We ran DD-r2SCANH with spin-orbit coupling on Li2CdGeO4 [#121] and found that its offset of the lowest direct gap above the band gap computed with DD-r²SCANH is 0.18 eV.
We ran the study of a defect (r2SCAN+rVV10, against HSE06's band edges) on a H_i center in Mg25Sn2As14 (magnesium tin arsenide) [#1] and found that its mid-gap defect formation energy in the most favourable chemical-potential limit is 1.05 eV.
We ran HSE06 on AgGaSi3H2Br2Cl [#2] and found that its theoretical lowest direct bandgap is 2.90 eV.
We ran r2SCAN on TiTaVIr3Ge2Bi [#8] and found that its shear modulus G is 68 GPa and its tensile modulus is 181 GPa.
When Ba2Al(PO4)2(OH) [#11] is calculated with r2SCAN, the ΔH_f is -2.9 eV atom⁻¹.
We ran r2SCAN on KAg3O4 (potassium silver oxide) [#223] and found that its weight fraction released as O2 in the first step is 3.7 %.
In the lab, Li2CdSnS4 (orthorhombic, Pmn21) shows a band gap of 3.26 eV. When Li2CdSnS4 (lithium cadmium tin sulfide) [#12] is calculated with HSE06, the theoretical electronic band gap is 2.7 eV.
We ran r2SCAN on TlCu3Te3 (thallium copper telluride) [#63] and found that its ρ_calc is 6.84 g/cm^3, its formation energy with respect to competing phases is 31 meV per atom and its DOS(E_F) is 0.36 per eV per atom.
When FeSi2O5(OH) [P-1] is calculated with r2SCAN+U+rVV10, the shear modulus G is 33 GPa and the tensile modulus is 83 GPa.
We ran rev-vdW-DF2 on CuSb4I11Br8Cl24 [#2] and found that its ρ_calc is 3.58 g/cm^3 and its formation energy with respect to competing phases is 44 meV per atom.
When Sc2TiC2Bi2 [#166] is calculated with r2SCAN+D4, the shear modulus G is 33 GPa and the tensile modulus is 86 GPa.
When YAG (Y3Al5O12) [Ia-3d] is calculated with r2SCAN (remark: with most of the surface rearranged), the Wulff-averaged surface energy is 1.72 J m⁻², the Wulff shape flatness is 1, the degree of elongation of the equilibrium particle shape is 1, the equilibrium morphology sphericity is 0.95 and the E_form (5 nm NP) is -3.430 eV atom⁻¹.